r²SCAN run on amorphous In-Zn oxide (In:Zn = 1:2), O atom (bonded to 2 In and 2 Zn; 2.78 Å from the defect) at interstitial H (charge -1; as H on metal; nearest metals Zn at 1.8 Å, In at 2.0 Å, Zn at 2.8 Å, Zn at 3.0 Å and In at 3.0 Å) (remark: not checked against measurements; a learned potential made the glass; usually not the lowest form at this charge; without the cell's charged background, about 0.2 eV higher per unit of positive charge; with the core hole its sign may differ) finished: O 1s binding energy shift without final-state effects, relative to the O average in the defect-free film = -0.19 eV, O 1s binding energy shift without final-state effects, relative to the same atom in the absence of the defect = -0.18 eV
r²SCAN run on amorphous oxide of In and Zn in the atomic ratio 1:3, O atom (bonded to 2 In and 1 Zn; 3.99 Å from the defect) at interstitial H (charge -1; as H on metal; nearest metals Zn at 1.6 Å, Zn at 2.4 Å, Zn at 2.4 Å, Zn at 2.7 Å and Zn at 3.2 Å) (remark: not checked against measurements; a learned potential made the glass; usually not the lowest form at this charge; includes a lasting rearrangement of the glass; without the cell's charged background, about 0.2 eV higher per unit of positive charge; with the core hole its sign may differ) finished: O 1s binding energy shift without final-state effects, relative to the O average in the defect-free film = -0.41 eV, O 1s binding energy shift without final-state effects, relative to the same atom in the absence of the defect = -0.09 eV
r²SCAN run on amorphous oxide of In and Zn in the atomic ratio 5:1, O atom (bonded to 3 In and 1 Zn; 2.81 Å from the defect) (the higher in shift of 2 such) at an O vacancy with one H 4.1 Å away (charge +1; as H on metal; the missing O was bonded to 4 In; the metals nearest to the vacant site are In at 2.2 Å, In at 2.3 Å, In at 2.5 Å, In at 2.7 Å and Zn at 2.9 Å) (remark: not checked against measurements; a learned potential made the glass; without the cell's charged background, about 0.2 eV higher per unit of positive charge; with the core hole its sign may differ) finished: O 1s binding energy shift without final-state effects, relative to the O average in the defect-free film = 0.45 eV, O 1s binding energy shift without final-state effects, relative to the same atom in the absence of the defect = 0.07 eV
r²SCAN run on In-Ga-Zn oxide (amorphous, 1:3:6 metal atomic ratio), O atom (of a hydroxyl; neighbours Ga at 2.00 Å (which has 5 O), Zn at 2.10 Å (4 O), Zn at 2.15 Å (3 O); H at 0.987 Å; 0.99 Å from the defect) at interstitial H (charge -1; as a hydroxyl; nearest metals Zn at 2.6 Å, Zn at 2.6 Å, Zn at 2.6 Å, Ga at 2.6 Å and Zn at 2.8 Å) (remark: not checked against measurements; a learned potential made the glass; it may ionize in a larger cell; metals trap two of the electrons, and in HSE06 such forms are almost never as stable as charge +1; includes a lasting rearrangement of the glass; without the cell's charged background, about 0.2 eV higher per unit of positive charge; with the core hole its sign may differ) finished: O 1s binding energy shift without final-state effects, relative to the O average in the defect-free film = 0.39 eV, O 1s binding energy shift without final-state effects, relative to the same atom in the absence of the defect = 0.55 eV